Sn4GeS4Se (space group Cm); rMS-RPBEl; computed gap between filled and empty levels: 0.107 eV
Mo3TiC2N2 (space group P3m1), neutral V_N (next to 6 Mo), 32-atom cell; DFT-r2SCAN; density of states within about 0.4 eV of the Fermi level: 0.397 states/eV per atom; spin polarisation near the Fermi level: -3.77 %; net spin moment of the cell: 3.774 μB; largest spin moment on one atom: 0.501 μB